Within r2SCAN, the complex formed by aluminum at the zinc position and a zinc vacancy (Al_Zn–V_Zn) in IGZO (InGaZnO4) (P2/m) (Ga and Zn ordered in rows, charge -1) (remark: such values missed their lab check, which had only other elements) is found to have a gallium 2p initial-state chemical shift in binding energy, referenced to the perfect lattice and averaged over the 2 atoms in the lower-valued of 2 distinct sets lying 2.8 Å from the centre of the defect of -0.49 eV, an initial-state Ga 2p core-level binding energy shift relative to the pristine crystal, averaged over 2 atoms at 2.8 Å from the defect center (higher value of 2 inequivalent site types at that distance) of -0.17 eV, an initial-state Zn 2p BE shift vs. the perfect crystal (avg. of 2 atoms, 3.6 Å from defect center) of -0.41 eV, an initial-state ΔE_B(Ga 2p), defective minus perfect crystal, for a single atom 4.3 Å from the defect centre (lower signed value of 2 site types there) of -0.53 eV and a Ga 2p BE shift vs. defect-free bulk in the initial-state approximation (single atom 4.3 Å from the defect centre, higher-valued of 2 environments at this distance) of -0.13 eV. Nitrogen at an interstitial site (N_i) in beta-gallium oxide (C2/m) (charge +3) was studied in r2SCAN (remark: such values missed their lab check, which had only other elements; metastable, as the same atoms form a lower defect), where its initial-state Ga 2p BE shift vs. the perfect crystal (avg. of 2 atoms, 2.3 Å from defect center) equals 1.38 eV, its defect-induced change in the 2p binding energy of one gallium atom 2.7 Å from the center of the defect (initial-state model, relative to the perfect crystal) equals 1.66 eV, its defect-induced change in the 2p binding energy of one gallium atom 2.8 Å from the center of the defect (initial-state model, relative to the perfect crystal) equals 1.38 eV, its initial-state Ga 2p BE shift vs. the perfect crystal (avg. of 2 atoms, 3.0 Å from defect center) equals 1.29 eV and its defect-induced change in the 2p binding energy of one gallium atom 4.1 Å from the center of the defect (initial-state model, relative to the perfect crystal) equals 1.35 eV. The complex formed by boron at the gallium position and a nitrogen interstitial (B_Ga–N_i) in gallium nitride (GaN) (charge -1) was studied in r2SCAN (remark: such values missed their lab check, which had only other elements), where its defect-induced change in the 2p binding energy of one gallium atom 2.3 Å from the center of the defect (initial-state model, relative to the perfect crystal) equals -0.77 eV, its initial-state Ga 2p BE shift vs. the perfect crystal (avg. of 2 atoms, 2.9 Å from defect center) equals -0.55 eV, its gallium 2p initial-state chemical shift in binding energy, referenced to the perfect lattice and averaged over the 2 atoms in the lower-valued of 2 distinct sets lying 3.2 Å from the centre of the defect equals -0.53 eV, its Ga 2p BE shift vs. defect-free bulk in the initial-state approximation (single atom 3.2 Å from the defect centre, higher-valued of 2 environments at this distance) equals -0.42 eV and its initial-state Ga 2p BE shift vs. the perfect crystal (avg. of 2 atoms, 3.6 Å from defect center) equals -0.36 eV. Within r2SCAN, the complex formed by oxygen at the arsenic position and hydrogen at an interstitial site (O_As–H_i) in gallium arsenide (GaAs) (charge +2) (remark: such values missed their lab check, which had only other elements; one k-point can split like atoms by about 0.3 eV) is found to have an initial-state Ga 2p BE shift vs. the perfect crystal (avg. of 2 atoms, 2.2 Å from defect center) of 0.91 eV, a defect-induced change in the 2p binding energy of one gallium atom 3.0 Å from the center of the defect (initial-state model, relative to the perfect crystal) of 1.07 eV, a defect-induced change in the 2p binding energy of one gallium atom 3.8 Å from the center of the defect (initial-state model, relative to the perfect crystal) of 1.09 eV, a defect-induced change in the 2p binding energy of one gallium atom 3.9 Å from the center of the defect (initial-state model, relative to the perfect crystal) of 0.31 eV and an initial-state Ga 2p BE shift vs. the perfect crystal (avg. of 2 atoms, 4.0 Å from defect center) of 0.44 eV. Ga on As's site in CuAu-I ordered InGaAs2 (P-4m2) (In and Ga in alternate (001) planes (the real alloy is mostly random), charge 0) was studied in r2SCAN (remark: such values missed their lab check, which had only other elements; one k-point can split like atoms by about 0.3 eV), where its defect-induced change in the 2p binding energy of one gallium atom 0.0 Å from the center of the defect (initial-state model, relative to the perfect crystal) equals -0.62 eV, its initial-state Ga 2p BE shift vs. the perfect crystal (avg. of 2 atoms, 2.4 Å from defect center) equals -0.57 eV, its initial-state In 3d BE shift vs. the perfect crystal (avg. of 2 atoms, 2.7 Å from defect center) equals 0.20 eV and its initial-state In 3d BE shift vs. the perfect crystal (avg. of 2 atoms, 4.5 Å from defect center) equals -0.03 eV. Within r2SCAN, chlorine at the phosphorus position (Cl_P) in gallium phosphide (GaP) (charge +2) (remark: such values missed their lab check, which had only other elements) is found to have an initial-state Ga 2p BE shift vs. the perfect crystal (avg. of 4 atoms, 2.7 Å from defect center) of 1.30 eV and an initial-state P 2p BE shift vs. the perfect crystal (avg. of 11 atoms, 3.9 Å from defect center) of 0.66 eV.